Simulation summary

Crystal  Symmetry  System  Functional  Remark  Electron affinity [eV]
orthorhombic Ca₅Se₄S  Immm, #71  (105) face, Ca₅Se₄S-terminated, with Ca₅Se₄S beneath, from the bulk band edges  r2SCAN+rVV10  -  2.48
orthorhombic PtGeSe  Pca2₁, #29  (010) face, Se-terminated, with Pt beneath, from the bulk band edges  HSE  -  5.05
rhombohedral Sc₆MoO₁₂  R3̄, #148  (101̄1) face, terminated by 2 O, with Sc beneath, from the bulk band edges  r²SCAN  -  4.35
Ce3BeCrS7  P63  (10-11) surface, ending in S over Be, half a plane of S, S and Ce, from the bulk band edges  r²SCAN  -  4.33
orthorhombic ScAsS  Pnma, #62  (101) face, Sc-terminated, with S beneath, from the bulk band edges  HSE  -  3.87
monoclinic Ca₂O(SO₄)  C2/m, #12  (201̄) face, terminated by 2 O, with S beneath, from the bulk band edges  r²SCAN  -  0.80
InV3O9  C2/c  (100) surface, ending in half a plane of In over O, from the bulk band edges  HSE  -  4.95
monoclinic InTa₃O₉  P2₁/m, #11  (001) face, terminated by 2 O, with In beneath, from the bulk band edges  r²SCAN  -  4.11
triclinic Rb₂Cu(H₂P₂O₇)₂·2H₂O  P1̄, #2  (001) face, O-terminated, with H beneath, from the bulk band edges  HSE  -  3.39
LaY7O12  I212121  (011) surface, ending in O over LaO, from the bulk band edges  HSE  -  0.17
wolframite-type NiMoO4  P2/c  (111) surface, ending in O over O and O, from the bulk band edges  r2SCAN+U  -  5.37
Zn2TiO4  Imma  (101) surface, ending in half a plane of Zn over Zn and 4 O, from the bulk band edges  HSE  -  2.33
tetragonal Sr₂HfGeO₆  P4/mmm, #123  (100) face, HfGeO₄-terminated, with Sr₂O₂ beneath, from the bulk band edges  HSE  -  3.09
cubic ScCrF₆  Fm3̄m, #225  (110) face, terminated by a half-occupied layer of F, with ScCrF₂ beneath, from the bulk band edges  HSE  -  5.05
cubic MgHg₃Se₄  P4̄3m, #215  (210) face, terminated by Hg (out of MgHg), with a half-occupied layer of Se, a half-occupied layer of Hg and 2 Se beneath, from the bulk band edges  HSE  -  5.13
HfMoO4  C2/m  (110) surface, ending in O over Hf, from the bulk band edges  HSE  -  4.90
V2S3  P21/m  (10-1) surface, ending in S over S and V, from the bulk band edges  HSE  -  4.84
Ba2SrBN3  P4/mmm  (110) surface, ending in Ba2SrBN3 over Ba2SrBN3, from the bulk band edges  HSE  -  0.85
orthorhombic CaB₃O₅(OH)  Pna2₁, #33  (100) face, O-terminated, with H beneath, from the bulk band edges  HSE  -  0.68
strontianite (SrCO₃)  Pnma, #62  (001) face, SrO-terminated, with 2 O beneath, from the bulk band edges  HSE  -  -0.63
triclinic Nd₂Mn₃Sb₄S₁₂  P1̄, #2  (011̄) face, S-terminated, with Sb beneath, from the bulk band edges  r²SCAN  4f levels left out  3.95
tetragonal BiMnSnO₆  P4₂nm, #102  (100) face, O-terminated, with 2 O, BiMnSn, 2 O, O, O, 2 O, BiMnSn and 2 O beneath, from the bulk band edges  r²SCAN  -  6.23
orthorhombic SrSeO₃  Pnma, #62  (011) face, O-terminated, with Sr beneath, from the bulk band edges  HSE  -  1.52
orthorhombic CaTi₂O₄  Cmcm, #63  (130) face, CaO-terminated, with 2 O beneath, from the bulk band edges  r2SCAN+U  -  1.28